Simulation summary

r²SCAN gives NaSbS2 (sodium metathioantimonite) in R-3m a high-frequency dielectric constant of 8.73, a lowest zone-center optical phonon frequency of 18 cm-1, a max. Gamma-point phonon frequency (incl. LO/TO splitting) of 287 cm-1 and a mean infrared-active phonon frequency of 18 cm-1. r²SCAN predicts that La4Bi2O9 in P1 has a largest principal value of the r2SCAN BTE lattice thermal conductivity tensor at 300 K of 1.59 W/(m K). r²SCAN gives Ca6LaPt3 (10-12) in P63mc a surface formation energy of 0.7 J/m^2. r²SCAN gives TiTaSbO6 (11-1) in C2 a surface formation energy of 0.9 J/m^2. HSE06, intrinsic part, bands filled at 300 K gives Lu3Mg3Pt4Bi5 in I-4m2 a spin Hall conductivity σSH from the HSE06 hybrid functional of 300 ħ/e S/cm and a HSE06 spin Hall conductivity with spin polarization parallel to the spin current of 75 ħ/e S/cm. r2SCAN+U predicts that NaMoO2 in P-1 has a volumetric mass density of 5.91 g/cc. r2SCAN+rVV10 gives Ag2In2Te3S (110) in C2 a surface formation energy of 0.4 J/m^2. r²SCAN predicts that Ti4Be5Si3 in Pmn21 has a minimum over directions of the phonon-limited resistivity ρ at 300 K (r2SCAN, with SOC correction if any) of 15.82 uOhm cm. HSE06 predicts that TiGeO4 in P2/c has a calculated direct band gap of 4.25 eV and a calculated band gap with SOC of 3.94 eV. r²SCAN gives the (110) surface of LiCuPo in F-43m an IP of 4.0 eV. r2SCAN+rVV10 gives InS (indium(II) sulfide) in R3m a volumetric mass density of 4.63 g/cc and an E_coh of 3.54 eV per atom. As measured, InS (Pnnm) has a density of 5.18 g/cm³. r2SCAN's bands fitted to HSE06's (with spin-orbit coupling) predicts that MgTe in R-3m (temperature: 900, bands: hse06, carriers: electrons, doping: 19) has an Eg used (HSE06+SOC) of 1.45 eV. G0W0 from r2SCAN, before the exciton predicts that GeTe2Se2S6O18F6 in P-1 has a calculated G0W0 band gap without excitonic effects of 3.77 eV. HSE06 gives MnAl3Si2As3Se in R3m a max. atomic moment of 4.36 μB, a saturation magnetization of 0.00 T and an E(lowest non-FM order) − E(FM) of -51 meV per magnetic atom. r2SCAN+rVV10 predicts that NaSc3S4 in R-3m has a shear modulus of elasticity of 50 GPa and an elastic modulus of 123 GPa. HSE06 with spin-orbit coupling where it matters, averaged at 300 K predicts that ZnInPTe in R3m (carriers: both) has an avg. mh* at the HSE06 level of 0.36 mₑ.